Relaxed structures from a DFT study of Cr on Si's site at the C core of the 90° Shockley partial in SiC (F-43m)

They can include metastable forms and reference structures, such as a clean host or a free molecule. Learned potentials proposed many of the starting structures, and made any amorphous part.

The defect in the perfect supercell (C288CrSi287, charge +1, net moment 1 μB), relaxed in r2SCAN:
576
Lattice="16.0065 -15.0911 0 16.0065 15.0911 0 0 0 12.3218" pbc="T T T"
C 16.007 -13.204 0
Si 17.786 -12.575 0
C 12.45 -10.69 0
C 17.786 -10.689 0
Si 14.228 -10.06 0
Si 19.563 -10.061 0.001
C 8.893 -8.175 0
C 14.228 -8.175 0
C 19.565 -8.173 0
Si 10.671 -7.546 0
Si 16.006 -7.545 0
Si 21.34 -7.545 0.003
C 10.671 -5.66 0
C 16.007 -5.659 0
C 21.34 -5.657 0.002
Si 7.115 -5.031 0
Si 12.449 -5.031 0
Si 17.783 -5.03 0
Si 23.108 -5.018 0.026
C 7.114 -3.144 0
C 12.45 -3.145 0
C 17.785 -3.144 0
C 23.115 -3.14 0.004
C 28.459 -3.14 0.002
Si 3.56 -2.515 0
Si 8.893 -2.517 0
Si 14.227 -2.516 0
Si 19.559 -2.513 0.001
Si 24.884 -2.507 0.025
C 3.557 -0.628 0
C 8.892 -0.63 0
C 14.228 -0.629 0
C 19.563 -0.628 0
C 24.897 -0.627 0.001
C 30.236 -0.627 0
Si 0.004 0.003 0
Si 5.336 -0.001 0
Si 10.671 -0.003 0
Si 16.005 0 0
Si 21.338 0.003 0.001
Si 26.677 0.003 0.003
C 5.335 1.886 0
C 10.671 1.885 0
C 16.006 1.886 0
C 21.342 1.887 0
C 26.677 1.885 0
Si 7.113 2.511 0
Si 12.45 2.51 0
Si 17.784 2.515 0
Si 23.119 2.517 0
Si 28.456 2.516 0.001
C 7.113 4.401 0
C 12.45 4.399 0.001
C 17.785 4.402 0
C 23.121 4.401 0
Si 8.891 5.019 0.001
Si 14.23 5.027 0
Si 19.564 5.031 0
Si 24.899 5.031 0
C 8.89 6.913 0.001
C 14.229 6.916 0
C 19.564 6.917 0
Si 16.011 7.545 0
Si 21.343 7.546 0
C 10.693 9.416 0.003
C 16.009 9.432 0.001
C 21.343 9.432 0
Si 17.791 10.062 0
C 17.786 11.948 0
Si 14.239 12.582 0.002
Si 15.118 -12.575 1.541
C 15.118 -10.689 1.54
C 20.453 -10.689 1.54
Si 11.56 -10.06 1.54
Si 16.896 -10.06 1.54
C 11.561 -8.175 1.54
C 16.896 -8.174 1.54
C 22.232 -8.174 1.54
Si 8.004 -7.545 1.54
Si 13.339 -7.545 1.54
Si 18.673 -7.545 1.541
C 8.004 -5.66 1.54
C 13.339 -5.66 1.54
C 18.674 -5.659 1.54
C 24.01 -5.66 1.544
Si 9.782 -5.031 1.54
Si 15.116 -5.03 1.54
Si 20.447 -5.027 1.545
C 4.447 -3.144 1.54
C 9.782 -3.145 1.54
C 15.117 -3.144 1.54
C 20.45 -3.143 1.542
C 25.79 -3.143 1.544
Si 6.226 -2.516 1.54
Si 11.56 -2.516 1.54
Si 16.893 -2.515 1.54
Si 22.222 -2.509 1.548
Si 27.571 -2.51 1.545
C 0.89 -0.628 1.54
C 6.225 -0.629 1.54
C 11.56 -0.629 1.54
C 16.895 -0.628 1.54
C 22.23 -0.627 1.541
C 27.567 -0.629 1.54
Si 2.67 0.001 1.54
Si 8.004 -0.002 1.54
Si 13.338 -0.002 1.54
Si 18.672 0.002 1.54
Si 24.005 0.005 1.545
Si 29.348 0.003 1.541
C 2.668 1.887 1.54
C 8.003 1.886 1.54
C 13.339 1.886 1.541
C 18.674 1.887 1.54
C 24.01 1.887 1.54
C 29.345 1.886 1.54
Si 4.446 2.514 1.541
Si 9.782 2.51 1.54
Si 15.117 2.514 1.54
Si 20.452 2.517 1.54
Si 25.788 2.517 1.541
C 9.782 4.4 1.54
C 15.117 4.402 1.54
C 20.453 4.402 1.54
C 25.789 4.401 1.54
Si 6.223 5.028 1.541
Si 11.561 5.022 1.541
Si 16.897 5.03 1.54
Si 22.231 5.031 1.54
C 11.562 6.914 1.541
C 16.896 6.917 1.54
C 22.231 6.917 1.54
Si 8 7.541 1.544
Si 13.343 7.543 1.54
Si 18.676 7.546 1.54
C 13.342 9.431 1.541
C 18.675 9.432 1.541
Si 15.126 10.063 1.541
Si 20.455 10.061 1.54
C 15.119 11.948 1.541
Si 16.9 12.578 1.541
Si 25.774 -5.02 1.553
C 16.007 -13.204 3.08
Si 17.785 -12.576 3.081
C 12.45 -10.69 3.08
C 17.785 -10.689 3.08
Si 14.228 -10.06 3.081
Si 19.562 -10.061 3.081
C 8.893 -8.175 3.08
C 14.228 -8.174 3.08
C 19.564 -8.174 3.08
Si 10.671 -7.545 3.08
Si 16.006 -7.545 3.08
Si 21.339 -7.547 3.082
C 10.671 -5.66 3.08
C 16.006 -5.659 3.08
C 21.341 -5.659 3.081
Si 7.115 -5.031 3.08
Si 12.449 -5.031 3.08
Si 17.782 -5.029 3.081
Si 23.115 -5.029 3.087
C 7.114 -3.144 3.08
C 12.45 -3.144 3.08
C 17.784 -3.144 3.081
C 23.12 -3.143 3.081
C 28.457 -3.144 3.08
Si 3.559 -2.515 3.081
Si 8.893 -2.516 3.08
Si 14.227 -2.516 3.08
Si 19.559 -2.513 3.082
Si 24.896 -2.51 3.087
C 3.557 -0.629 3.08
C 8.893 -0.629 3.08
C 14.228 -0.629 3.08
C 19.562 -0.628 3.081
C 24.899 -0.628 3.081
C 30.235 -0.628 3.08
Si 0.002 0.002 3.081
Si 5.336 -0.001 3.08
Si 10.671 -0.002 3.08
Si 16.005 0 3.08
Si 21.338 0.004 3.082
Si 26.678 0.003 3.082
C 5.335 1.886 3.08
C 10.671 1.886 3.081
C 16.006 1.887 3.08
C 21.341 1.888 3.081
C 26.678 1.886 3.08
Si 7.114 2.513 3.081
Si 12.45 2.512 3.081
Si 17.784 2.516 3.08
Si 23.119 2.518 3.081
Si 28.457 2.517 3.081
C 7.114 4.401 3.08
C 12.45 4.401 3.081
C 17.785 4.402 3.08
C 23.121 4.402 3.08
Si 8.892 5.026 3.081
Si 14.229 5.029 3.08
Si 19.564 5.031 3.08
Si 24.899 5.031 3.08
C 8.893 6.916 3.08
C 14.227 6.917 3.08
C 19.564 6.917 3.08
Si 10.67 7.541 3.081
Si 16.009 7.545 3.08
Si 21.343 7.546 3.08
C 10.673 9.431 3.077
C 16.007 9.432 3.081
C 21.343 9.432 3.08
Si 12.454 10.063 3.081
Si 17.788 10.061 3.081
C 17.786 11.947 3.081
Si 14.232 12.579 3.081
Si 15.118 -12.575 4.621
C 15.117 -10.689 4.621
C 20.453 -10.689 4.621
Si 11.561 -10.06 4.621
Si 16.895 -10.061 4.621
C 11.561 -8.175 4.621
C 16.896 -8.174 4.621
C 22.231 -8.174 4.621
Si 8.004 -7.545 4.621
Si 13.339 -7.545 4.621
Si 18.672 -7.546 4.621
C 8.004 -5.66 4.621
C 13.339 -5.66 4.621
C 18.674 -5.659 4.621
C 24.01 -5.66 4.621
Si 9.782 -5.031 4.621
Si 15.116 -5.03 4.621
Si 20.448 -5.029 4.621
Si 25.784 -5.027 4.621
C 4.447 -3.144 4.621
C 9.782 -3.144 4.621
C 15.117 -3.144 4.621
C 20.451 -3.143 4.621
C 25.789 -3.144 4.621
Si 6.226 -2.516 4.621
Si 11.56 -2.516 4.621
Si 16.893 -2.514 4.621
Si 22.226 -2.512 4.621
Si 27.569 -2.512 4.621
C 0.89 -0.629 4.621
C 6.225 -0.629 4.621
C 11.56 -0.629 4.621
C 16.895 -0.628 4.621
C 22.23 -0.628 4.621
C 27.567 -0.629 4.621
Si 2.669 0 4.621
Si 8.004 -0.002 4.621
Si 13.338 -0.001 4.621
Si 18.672 0.002 4.621
Si 24.007 0.004 4.62
Si 29.347 0.002 4.621
C 2.668 1.887 4.621
C 8.003 1.886 4.621
C 13.339 1.886 4.621
C 18.674 1.887 4.621
C 24.01 1.887 4.621
C 29.346 1.887 4.621
Si 4.446 2.514 4.621
Si 9.782 2.512 4.621
Si 15.117 2.514 4.621
Si 20.451 2.517 4.621
Si 25.788 2.517 4.621
C 9.782 4.401 4.621
C 15.117 4.402 4.621
C 20.453 4.402 4.621
C 25.789 4.401 4.621
Si 6.223 5.028 4.621
Si 11.56 5.027 4.621
Si 16.897 5.03 4.621
Si 22.231 5.031 4.621
C 11.56 6.918 4.62
C 16.895 6.917 4.621
C 22.232 6.917 4.621
Si 8.001 7.543 4.62
Si 13.34 7.545 4.621
Si 18.676 7.546 4.621
C 13.338 9.432 4.621
C 18.675 9.432 4.621
Si 15.12 10.062 4.621
Si 20.455 10.061 4.621
C 15.118 11.947 4.621
Si 16.899 12.577 4.621
C 16.007 -13.204 6.161
Si 17.785 -12.576 6.161
C 12.45 -10.69 6.161
C 17.785 -10.689 6.161
Si 14.228 -10.06 6.161
Si 19.562 -10.062 6.16
C 8.893 -8.175 6.161
C 14.228 -8.175 6.161
C 19.564 -8.174 6.161
Si 10.671 -7.545 6.161
Si 16.006 -7.545 6.161
Si 21.339 -7.547 6.16
C 10.671 -5.66 6.161
C 16.006 -5.659 6.161
C 21.341 -5.659 6.16
Si 7.115 -5.031 6.161
Si 12.449 -5.031 6.161
Si 17.782 -5.029 6.16
Si 23.114 -5.029 6.154
C 7.114 -3.144 6.161
C 12.45 -3.144 6.161
C 17.784 -3.144 6.161
C 23.12 -3.143 6.16
C 28.457 -3.144 6.161
Si 3.559 -2.515 6.161
Si 8.893 -2.516 6.161
Si 14.227 -2.516 6.161
Si 19.559 -2.513 6.159
Si 24.896 -2.51 6.154
C 3.557 -0.629 6.161
C 8.893 -0.629 6.161
C 14.228 -0.629 6.161
C 19.562 -0.628 6.161
C 24.899 -0.628 6.16
C 30.235 -0.628 6.161
Si 0.002 0.002 6.161
Si 5.336 -0.001 6.161
Si 10.671 -0.002 6.161
Si 16.005 0 6.161
Si 21.338 0.004 6.159
Si 26.678 0.003 6.16
C 5.335 1.886 6.161
C 10.671 1.886 6.161
C 16.006 1.887 6.161
C 21.341 1.888 6.161
C 26.678 1.886 6.161
Si 7.114 2.513 6.161
Si 12.45 2.512 6.161
Si 17.784 2.516 6.161
Si 23.119 2.518 6.16
Si 28.457 2.517 6.16
C 7.114 4.401 6.161
C 12.45 4.402 6.16
C 17.785 4.402 6.161
C 23.121 4.402 6.161
Si 8.892 5.026 6.16
Si 14.229 5.029 6.161
Si 19.564 5.031 6.161
Si 24.899 5.031 6.161
C 8.893 6.916 6.161
C 14.227 6.917 6.161
C 19.564 6.917 6.161
Si 10.67 7.541 6.16
Si 16.009 7.545 6.161
Si 21.343 7.546 6.161
C 10.673 9.431 6.165
C 16.007 9.432 6.16
C 21.343 9.432 6.161
Si 12.454 10.063 6.16
Si 17.788 10.062 6.161
C 17.786 11.947 6.161
Si 14.232 12.579 6.16
Si 15.118 -12.575 7.701
C 15.118 -10.689 7.701
C 20.453 -10.689 7.701
Si 11.56 -10.06 7.701
Si 16.896 -10.06 7.701
C 11.561 -8.175 7.701
C 16.896 -8.174 7.701
C 22.232 -8.174 7.701
Si 8.004 -7.545 7.701
Si 13.339 -7.545 7.701
Si 18.673 -7.545 7.701
C 8.004 -5.66 7.701
C 13.339 -5.66 7.701
C 18.674 -5.659 7.701
C 24.009 -5.66 7.697
Si 9.782 -5.031 7.701
Si 15.116 -5.03 7.701
Si 20.447 -5.027 7.697
Si 25.773 -5.02 7.689
C 4.447 -3.144 7.701
C 9.782 -3.145 7.701
C 15.117 -3.144 7.701
C 20.45 -3.143 7.7
C 25.789 -3.143 7.697
Si 6.226 -2.516 7.701
Si 11.56 -2.516 7.701
Si 16.893 -2.515 7.701
Si 22.222 -2.509 7.693
Si 27.57 -2.51 7.697
C 0.89 -0.628 7.701
C 6.225 -0.629 7.701
C 11.56 -0.629 7.701
C 16.895 -0.628 7.701
C 22.23 -0.627 7.7
C 27.567 -0.629 7.701
Si 2.67 0.001 7.701
Si 8.004 -0.002 7.701
Si 13.338 -0.002 7.701
Si 18.672 0.002 7.701
Si 24.005 0.005 7.696
Si 29.348 0.003 7.7
C 2.668 1.887 7.701
C 8.003 1.886 7.701
C 13.339 1.886 7.701
C 18.674 1.887 7.701
C 24.009 1.887 7.701
C 29.345 1.886 7.701
Si 4.446 2.514 7.701
Si 9.782 2.51 7.701
Si 15.117 2.514 7.701
Si 20.451 2.517 7.701
Si 25.788 2.517 7.7
C 9.782 4.4 7.701
C 15.117 4.402 7.701
C 20.453 4.402 7.701
C 25.789 4.401 7.701
Si 6.223 5.028 7.7
Si 11.562 5.022 7.7
Si 16.897 5.03 7.701
Si 22.231 5.031 7.701
C 11.562 6.914 7.7
C 16.896 6.917 7.701
C 22.231 6.917 7.701
Si 8 7.541 7.697
Si 13.343 7.543 7.702
Si 18.676 7.546 7.701
C 13.342 9.432 7.7
C 18.675 9.432 7.701
Si 15.126 10.063 7.701
Si 20.455 10.061 7.701
C 15.119 11.948 7.701
Si 16.9 12.578 7.701
C 16.007 -13.204 9.241
Si 17.786 -12.575 9.241
C 12.45 -10.69 9.241
C 17.786 -10.689 9.241
Si 14.228 -10.06 9.241
Si 19.563 -10.061 9.241
C 8.893 -8.175 9.241
C 14.228 -8.175 9.242
C 19.565 -8.173 9.242
Si 10.671 -7.546 9.241
Si 16.006 -7.545 9.241
Si 21.34 -7.545 9.238
C 10.671 -5.66 9.241
C 16.007 -5.659 9.242
C 21.34 -5.657 9.24
Si 7.115 -5.031 9.241
Si 12.449 -5.031 9.241
Si 17.783 -5.03 9.241
Si 23.108 -5.019 9.216
C 7.114 -3.144 9.241
C 12.45 -3.145 9.241
C 17.785 -3.144 9.242
C 23.115 -3.14 9.237
C 28.459 -3.14 9.24
Si 3.56 -2.515 9.241
Si 8.893 -2.517 9.241
Si 14.227 -2.516 9.241
Si 19.559 -2.513 9.241
Si 24.884 -2.507 9.216
C 3.558 -0.628 9.241
C 8.893 -0.63 9.241
C 14.228 -0.629 9.241
C 19.563 -0.628 9.241
C 24.897 -0.627 9.24
C 30.236 -0.627 9.241
Si 0.004 0.003 9.241
Si 5.336 -0.001 9.241
Si 10.671 -0.003 9.241
Si 16.005 0 9.241
Si 21.338 0.003 9.241
Si 26.677 0.002 9.238
C 5.335 1.887 9.241
C 10.671 1.885 9.241
C 16.006 1.886 9.241
C 21.342 1.887 9.241
C 26.677 1.885 9.242
Si 7.113 2.511 9.241
Si 12.45 2.51 9.241
Si 17.784 2.516 9.241
Si 23.119 2.517 9.241
Si 28.456 2.516 9.241
C 7.113 4.401 9.241
C 12.451 4.399 9.241
C 17.785 4.402 9.241
C 23.121 4.401 9.241
Si 8.891 5.019 9.24
Si 14.23 5.027 9.241
Si 19.564 5.031 9.241
Si 24.899 5.031 9.241
C 8.89 6.913 9.24
C 14.229 6.917 9.241
C 19.564 6.917 9.241
Si 10.67 7.514 9.244
Si 16.011 7.545 9.241
Si 21.343 7.546 9.241
C 10.693 9.417 9.238
C 16.009 9.432 9.241
C 21.343 9.432 9.241
Si 12.479 10.073 9.244
Si 17.791 10.062 9.241
C 17.786 11.948 9.241
Si 14.239 12.582 9.24
Si 15.118 -12.575 10.782
C 15.117 -10.69 10.782
C 20.454 -10.686 10.782
Si 11.56 -10.06 10.782
Si 16.896 -10.061 10.782
C 11.56 -8.175 10.782
C 16.896 -8.174 10.782
C 22.234 -8.167 10.782
Si 8.004 -7.546 10.782
Si 13.338 -7.546 10.782
Si 18.673 -7.545 10.782
C 8.004 -5.66 10.782
C 13.339 -5.66 10.782
C 18.675 -5.659 10.782
C 23.988 -5.645 10.782
Si 9.782 -5.031 10.782
Si 15.116 -5.03 10.782
Si 20.449 -5.027 10.782
Cr 25.789 -5.031 10.781
C 4.447 -3.144 10.782
C 9.782 -3.145 10.782
C 15.117 -3.144 10.782
C 20.452 -3.143 10.782
C 25.768 -3.129 10.781
Si 6.226 -2.516 10.782
Si 11.56 -2.517 10.782
Si 16.894 -2.515 10.782
Si 22.224 -2.51 10.782
Si 27.59 -2.515 10.782
C 0.89 -0.627 10.782
C 6.225 -0.629 10.782
C 11.56 -0.63 10.782
C 16.895 -0.629 10.782
C 22.23 -0.628 10.781
C 27.561 -0.634 10.781
Si 2.67 0.001 10.782
Si 8.003 -0.003 10.782
Si 13.338 -0.002 10.781
Si 18.672 0.001 10.782
Si 24.006 0.003 10.781
Si 29.35 0.001 10.782
C 2.669 1.888 10.782
C 8.003 1.885 10.782
C 13.339 1.885 10.781
C 18.674 1.887 10.781
C 24.01 1.885 10.781
C 29.343 1.884 10.782
Si 4.447 2.515 10.782
Si 9.782 2.509 10.781
Si 15.118 2.514 10.781
Si 20.451 2.517 10.781
Si 25.788 2.516 10.781
C 9.781 4.399 10.781
C 15.117 4.401 10.781
C 20.453 4.402 10.781
C 25.788 4.4 10.782
Si 6.226 5.026 10.782
Si 11.563 5.017 10.781
Si 16.897 5.03 10.781
Si 22.231 5.031 10.781
C 11.563 6.909 10.781
C 16.896 6.917 10.782
C 22.231 6.917 10.782
Si 8.011 7.524 10.781
Si 13.346 7.541 10.781
Si 18.677 7.546 10.782
C 13.347 9.432 10.782
C 18.675 9.432 10.782
Si 15.131 10.063 10.782
Si 20.455 10.061 10.782
C 15.12 11.949 10.782
Si 16.902 12.578 10.782
Si 10.67 7.514 12.319
Si 12.479 10.073 12.319
